Simulation summary

At the HSE06 ΔSCF on r2SCAN+rVV10 geometries level, a Hf atom (in C12H29HfN3; bonded to 3 N, and to 2 O of the surface) of the adsorbed product of the step O-Hf(NEt2)3* + H → O-Hf(NEt2)2(NEtCHMe)* + H2 (earlier: Hf(NEt2)4 binds at O-H and loses NEt2 as HNEt2) on low-cristobalite SiO₂ (101) facet terminated by single silanols at 4.9/nm² (0.61 nm⁻² coverage) (remark: not checked against measurements; the product may have lower forms; less sure for a transition metal in a compound) shows a core-level Hf 4f7/2 binding-energy shift (relative to Hf bonded to 4 N in gaseous Hf(NEt2)4) of 0.77 eV.